{"formula": "monoclinic ordered W0.5Mo0.5Si2", "sg": "#3", "case": "niobium-on-tungsten substitution (site 2 of 3), substitution level 1/6", "xc": "r2SCAN", "computed gap between filled and empty levels [eV]": 0.000}
{"formula": "trigonal ordered Cd0.5Zn0.5O", "sg": "#156", "case": "(11-20) surface, t_film = 6.9 Å", "xc": "RPBE", "ionization energy [eV]": 5.65}
{"formula": "β-SiZr", "case": "(010) surface, t_film = 19.8 Å", "xc": "PBE", "work function [eV]": 3.16}
{"formula": "LuH2", "sg": "I4/mmm", "case": "under -2% of biaxial strain in the (001) plane", "xc": "rev-vdW-DF2", "density of states within about 0.4 eV of the Fermi level [states/eV per atom]": 0.192}
{"formula": "rock-salt AsGa", "xc": "PBE", "remark": "doubtful", "density of states within about 0.4 eV of the Fermi level [states/eV per atom]": 0.517}
{"formula": "wurtzite MgO", "sg": "P63mc", "case": "(11-20) surface, 8.3 Å film", "xc": "HSE06", "ionization energy [eV]": 6.66, "experiment": "MgO (Fm-3m): ionisation energy 9.1 eV (UPS)"}
{"formula": "BaSrNb2O6", "sg": "P4/mmm", "xc": "PBEsol", "density of states within about 0.4 eV of the Fermi level [states/eV per atom]": 0.241}
{"formula": "chalcopyrite MgP2Si", "case": "neutral phosphorus monovacancy, relative to the pure elements, supercell of 32 atoms", "xc": "PBEsol", "defect formation energy [eV]": 2.90}
{"formula": "monoclinic GePdPtSi", "sg": "#6", "xc": "PBEsol", "energy of formation [eV/atom]": -0.59}
{"formula": "zircon-type LuO4P", "case": "(110) surface, t_film = 9.6 Å", "xc": "r2SCAN", "electron affinity [eV]": 2.51}
{"formula": "tetragonal ordered Hf0.25Ti0.75", "sg": "#123", "case": "tantalum-on-hafnium substitution, substitution level 1/8", "xc": "PBE", "density of states within about 0.4 eV of the Fermi level [states/eV per atom]": 1.687}
{"formula": "cubic F6Rb2Si", "sg": "#225", "case": "(110) surface, t_film = 6.1 Å", "xc": "SevenNet-l3i5 (machine-learned potential)", "surface energy [J/m2]": 0.17}
{"formula": "rhombohedral NaSSbSe", "sg": "#160", "case": "neutral hydrogen interstitial defect, simulation box of 28 atoms", "xc": "HSE06", "remark": "doubtful", "net spin moment of the cell [μB]": 1}
{"formula": "rhombohedral ordered AlP0.5As0.5", "sg": "#160", "xc": "r2SCAN", "volume [Å³/atom]": 21.6}
{"formula": "monoclinic Cd6SeTe5", "sg": "#8", "xc": "PBEsol", "volume [Å³/atom]": 33.2}
{"formula": "CaNi2As2", "sg": "I4/mmm", "xc": "PW91", "density of states within about 0.2 eV of the Fermi level [states/eV per atom]": 0.517}
{"formula": "rhombohedral ordered MnS0.5Te0.5", "sg": "#160", "case": "(11-20) surface, t_film = 8.3 Å", "xc": "PBE", "surface energy [J/m2]": 0.29}
{"formula": "tetragonal Al2Cl5F", "sg": "#139", "xc": "vdW-DF-cx", "mean electron mass [m_e]": 0.24}
{"formula": "Na4SSe", "sg": "P4/mmm", "case": "(101) surface, 11.5 Å film", "xc": "LAK", "computed band gap [eV]": 2.84}
{"formula": "monoclinic ordered GeSb2Se1.5Te2.5", "sg": "#8", "case": "isolated sheet, 1 layer thick", "xc": "rev-vdW-DF2", "hole mass (harmonic mean over directions) [m_e]": 0.396}
{"formula": "rhombohedral ordered InTe0.5Se0.5", "sg": "#160", "case": "isolated sheet, 1 layer thick", "xc": "revPBE+D3", "remark": "doubtful", "electron affinity [eV]": 3.76}
{"formula": "trigonal AsCa2Cl", "sg": "#156", "case": "neutral chlorine monovacancy, simulation box of 36 atoms", "xc": "r2SCAN", "net spin moment of the cell [μB]": 1, "largest spin moment on one atom [μB]": 0.028}
{"formula": "Ga2AlAsSb2", "sg": "P3m1", "xc": "SevenNet-l3i5 (machine-learned potential)", "elastic constant C44 [GPa]": 18.79, "Poisson's ratio (Hill average)": 0.295, "Vickers hardness (empirical estimate) [GPa]": 3.032, "longitudinal speed of sound in a polycrystal [km/s]": 3.783, "transverse speed of sound in a polycrystal [km/s]": 2.041, "elastic Debye temperature [K]": 223.8}
{"formula": "cubic Cu2O", "sg": "#224", "case": "nitrogen-on-oxygen substitution, substitution level 1/8", "xc": "PBE+D4", "substitution energy [eV]": 2.36}
{"formula": "Li4Mg", "sg": "C2/m", "case": "(100) surface, 20.5 Å film", "xc": "PBEsol", "surface energy [J/m2]": 0.60}
{"formula": "hexagonal MgPb2", "sg": "#187", "xc": "PBEsol", "density of states within about 0.4 eV of the Fermi level [states/eV per atom]": 0.477}
{"formula": "hexagonal B4NbW", "sg": "#187", "case": "neutral niobium monovacancy, relative to the pure elements, supercell of 48 atoms", "xc": "PET-MAD-S 1.6 (machine-learned potential)", "defect formation energy [eV]": 4.49}
{"formula": "monoclinic ordered In0.25Ga0.75As", "sg": "#8", "case": "(010) surface, t_film = 6.1 Å", "xc": "PBEsol", "mean distance to the nearest neighbour [Å]": 2.471, "distance between the film's outermost nuclei [Å]": 4.695, "shortest distance between two atoms [Å]": 2.423}
{"formula": "hexagonal Al3C3Sc", "sg": "#194", "case": "neutral aluminum monovacancy (3-fold site), simulation box of 42 atoms", "xc": "HSE06", "remark": "doubtful: the moment doesn't fit the electron count, so bands are partly filled on this k-mesh", "computed gap between filled and empty levels [eV]": 0.000, "net spin moment of the cell [μB]": 2.772, "largest spin moment on one atom [μB]": 0.334}
{"formula": "Ag2GeLi", "case": "slab model of the (110) surface, approximately 9 Å thick", "xc": "SCAN", "density of states within about 0.2 eV of the Fermi level [states/eV per atom]": 0.307}
{"formula": "orthorhombic B2Os2Th", "sg": "#70", "case": "zirconium-on-thorium substitution, substitution level 1/6", "xc": "PBEsol", "density of states within about 0.4 eV of the Fermi level [states/eV per atom]": 0.374}
{"formula": "orthorhombic Al4NbTi", "sg": "#38", "case": "(010) surface, t_film = 5.9 Å", "xc": "revPBE", "density of states within about 0.2 eV of the Fermi level [states/eV per atom]": 0.749}